DFT results

BaTiF6 (barium hexafluorotitanate), (11-20) film, around 7 angstroms thick, outermost fluorine swapped out for hydrogen by hybrid DFT (HSE06) → ionization potential (IP) 7.38 eV
TlCdSbBr6 [P312], (11-20) surface, 14.3 Å film by HLE16 → ionization potential (IP) 8.27 eV
Zn2Hg2CdTe5(100) surface [C2], slab thickness = 10.0 Å by DFT-PBEsol → ionization potential (IP) 5.32 eV
InZnNO(100) surface [Pca21], slab thickness = 8.8 Å by hybrid DFT (HSE06) → ionization potential (IP) 5.94 eV
CdCu2SiS4(100) surface [I-42m], slab thickness = 10.8 Å by DFT (r2SCAN) → ionization potential (IP) 6.00 eV
CdAt2, sheet by DFT (r2SCAN) → ionization potential (IP) 6.09 eV
SnIn2Se(110) surface [I-42d], slab thickness = 4.5 Å by DFT-PBEsol → ionization potential (IP) 4.87 eV
alpha-ruthenium tetraphosphide(010) surface, slab thickness = 7.0 Å by EV93 → ionization potential (IP) 4.78 eV
CrNaK2H6(110) surface [Fm-3m], slab thickness = 5.7 Å by DFT-PBEsol → ionization potential (IP) 3.86 eV
CsKSiH6 [F-43m], (110) surface, 8.6 Å film by PBEsol+D3(BJ) → ionization potential (IP) 4.06 eV
MgLa2IrO6, (010) film, about 8 Å thick by DFT (r2SCAN) → ionization potential (IP) 4.69 eV
Sn2VBaF8(010) surface [P-1], slab thickness = 16.5 Å by DFT (r2SCAN) → ionization potential (IP) 3.14 eV